First-principles data

When Au<sub>2</sub>Pd (space group I4/mmm, No. 139) is calculated with r²SCAN, the unscreened plasma energy of free electrons is 7.00 eV, the lowest plasmon is 23.56 eV, the plasmonic quality −ε1/ε2 at 633 nm is 0.52, the sunlight absorbed by an opaque piece is 33 %, the daylight through a 10 nm film is 29 % and the width of hyperbolic range is 0.00 eV.
When CsMnC<sub>3</sub>N<sub>3</sub> (space group Fm-3m, No. 225) is calculated with r²SCAN, the colour CIELAB (L*) is 33, the colour CIELAB (a*) is -3, the colour CIELAB (b*) is -11 and the colour CIELAB (C*) is 12.
When strontium oxide (SrO) (space group P6<sub>3</sub>/mmc, No. 194) is calculated with r²SCAN, the mean Bader basin volume (Sr) is 17.1 Å³ and the mean Bader basin volume (O) is 17.1 Å³.
We ran r²SCAN on Pt<sub>12</sub>Fe<sub>3</sub>Mn (space group P4/mmm, No. 123) and found that its bulk modulus is 243 GPa.
We ran r2SCAN+rVV10 on C<sub>9</sub>H<sub>9</sub>BrO<sub>3</sub> (space group P2<sub>1</sub>, No. 4) and found that its mean Bader basin volume (C) is 9.5 Å³, its mean Bader basin volume (H) is 6.0 Å³, its mean Bader basin volume (O) is 15.9 Å³ and its mean Bader basin volume (Br) is 34.6 Å³.
When RuZnGe4 (space group I4/mcm) is calculated with r²SCAN, the elastic constant (C11) is 237 GPa, the elastic constant (C12) is 47.0 GPa, the elastic constant (C13) is 54.3 GPa, the elastic constant (C33) is 276 GPa, the elastic constant (C44) is 57.0 GPa and the elastic constant (C66) is 78.5 GPa.
When Cu<sub>4</sub>KSb<sub>2</sub> (space group R-3m, No. 166) is calculated with r²SCAN, the interband ε2 (0.5 eV) is 5.1, the interband ε2 (0.75 eV) is 5.0, the interband ε2 (1 eV) is 5.8, the interband ε2 (1.25 eV) is 4.7, the interband ε2 (1.5 eV) is 5.2 and the interband ε2 (2 eV) is 6.8.
We ran r²SCAN on V<sub>3</sub>Bi<sub>3</sub>Sr<sub>2</sub>O<sub>14</sub> (space group P-1, No. 2) and found that its distance to the next valence band is 0.03 eV.
We ran r²SCAN on Ca3ScNi8 (space group R3m) and found that its mean Bader basin volume (Ca) is 12.2 Å³, its mean Bader basin volume (Sc) is 11.4 Å³ and its mean Bader basin volume (Ni) is 15.9 Å³.
We ran r²SCAN on BiRh<sub>4</sub>Y (space group F-43m, No. 216) and found that its field gradient Vzz (Y) is 0.00 ×10²¹ V/m², its field gradient Vzz (Rh) is -4.50 ×10²¹ V/m², its field gradient's asymmetry (Rh) is 0.00 and its field gradient Vzz (Bi) is 0.00 ×10²¹ V/m².
When Sn<sub>2</sub>In<sub>2</sub>Ba<sub>2</sub>P (space group C2/m, No. 12) is calculated with r²SCAN, the shear modulus is 15.7 GPa, the Young's modulus is 40.4 GPa, the Poisson ratio is 0.28, the density is 5.71 g/cm³, the hydrostatic bulk modulus is 30.2 GPa and the universal anisotropy index is 2.0.
When Tc<sub>2</sub>LaNaO<sub>8</sub> (space group I-4, No. 82) is calculated with r²SCAN, the volume is 13.8 Å³ per atom.
We ran HSE06 on PuCdLiO<sub>5</sub> (space group C2/c, No. 15) and found that its computed band gap is 2.81 eV.
When CuNi<sub>3</sub>Fe (space group P2<sub>1</sub>/m, No. 11) is calculated with r²SCAN, the magnetisation is 1.03 T and the spin polarisation at Fermi level is -69 %.
When PtIrMg<sub>2</sub> (space group P4/mmm, No. 123) is calculated with r²SCAN, the mean Bader charge (Mg) is 1.62 e, the mean Bader charge (Ir) is -1.72 e and the mean Bader charge (Pt) is -1.53 e.
We ran r²SCAN on ScAgGa (space group Imm2) (remark: metallic, and in good metals electrons carry most of the heat) and found that its electronic thermal conductivity by Wiedemann Franz at 300 K is 31 W/(m K), its bulk over shear modulus is 1.87, its longitudinal sound speed is 4.90 km/s, its transverse sound speed is 2.74 km/s, its mean sound speed is 3.05 km/s, its Debye temperature is 343 K and its minimum lattice thermal conductivity is 0.83 W/(m K).
When CuSrSb<sub>2</sub> (space group P4/nmm, No. 129) is calculated with r2SCAN+rVV10, the wavelength (dip in reflectance) is 480 nm and the reflectance (dip in reflectance) is 19 %.
When VGa<sub>2</sub>MgO<sub>6</sub> (space group P1, No. 1) is calculated with r2SCAN+U shifted to the HSE06 gap, the refractive index at long wavelengths is 2.03, the electronic permittivity is 4.13, the refractive index at 589 nm is 2.09, the birefringence at long wavelengths is 0.124, the birefringence at 589 nm is 0.141 and the Abbe number is 22.
We ran r²SCAN on InZr<sub>2</sub>Sb<sub>2</sub> (space group P4/mbm, No. 127) and found that its nearest neighbours (Zr–Sb) is 2.97 Å and its nearest neighbours (Zr–In) is 3.01 Å.
We ran r²SCAN on SrCuAu4Zn2 (space group R-3m) and found that its unscreened plasma energy of free electrons is 5.82 eV, its least unscreened plasma energy over polarisations is 3.10 eV, its plasmonic quality −ε1/ε2 at 633 nm is 0.85, its sunlight absorbed by an opaque piece is 27 %, its daylight through a 10 nm film is 27 % and its width of hyperbolic range is 0.00 eV.
We ran r²SCAN on BiGdO<sub>4</sub> (space group C2/c, No. 15) and found that its elastic constant (C11) is 256 GPa, its elastic constant (C12) is 68.8 GPa, its elastic constant (C13) is 136 GPa, its elastic constant (C22) is 205 GPa, its elastic constant (C23) is 86.7 GPa and its elastic constant (C33) is 208 GPa.
When Sc2Ni6C (space group Fm-3m) is calculated with r²SCAN, the volume is 11.7 Å³ per atom.
We ran r2SCAN+rVV10 on PaYCs<sub>2</sub>Se<sub>4</sub> (space group P2/m, No. 10) and found that its mean Bader basin volume (Cs) is 36.9 Å³, its mean Bader basin volume (Y) is 15.8 Å³, its mean Bader basin volume (Pa) is 23.1 Å³ and its mean Bader basin volume (Se) is 36.7 Å³.
We ran r2SCAN + SOC on zinc titanium nitride (ZnTiN<sub>2</sub>) (space group P3m1, No. 156) and found that its valence spin splitting is 0.00 meV and its conduction spin splitting is 0.00 meV.
When Sn<sub>3</sub>Cs<sub>2</sub>I<sub>8</sub> (space group C2/m, No. 12) is calculated with r2SCAN+rVV10, the nearest neighbours (Sn–I) is 3.08 Å and the nearest neighbours (Cs–I) is 3.76 Å.
When KAg2Sb2 (space group C2/m) is calculated with r2SCAN+rVV10, the volume is 26.3 Å³ per atom.
We ran r²SCAN on Ni<sub>2</sub>Y<sub>2</sub>Sb (space group P4/mbm, No. 127) and found that its states at the Fermi level is 0.61 per eV per atom.
We ran r²SCAN on Ca2RuN3 (space group Cmce) and found that its mean Bader basin volume (Ca) is 12.7 Å³, its mean Bader basin volume (Ru) is 13.4 Å³ and its mean Bader basin volume (N) is 16.1 Å³.
We ran HSE06 on K<sub>3</sub>H<sub>2</sub>I (space group P-3m1, No. 164) and found that its computed least direct gap is 4.64 eV, its computed band gap with spin-orbit coupling is 4.16 eV and its computed least direct gap with spin-orbit coupling is 4.28 eV.
We ran HSE06 on sodium bifluoride (NaHF<sub>2</sub>) (space group Pnnm, No. 58) and found that its computed least direct gap is 9.49 eV and its computed band gap with spin-orbit coupling is 9.49 eV.
We ran r2SCAN+rVV10 on BiLa<sub>4</sub>Te<sub>3</sub> (space group R-3m, No. 166) and found that its mean Bader basin volume (La) is 24.9 Å³, its mean Bader basin volume (Bi) is 45.8 Å³ and its mean Bader basin volume (Te) is 43.2 Å³.
When SrCo(CO3)2 (space group P-1) is calculated with r2SCAN+U, the mean spins with what they induce (Co) is 3 μB.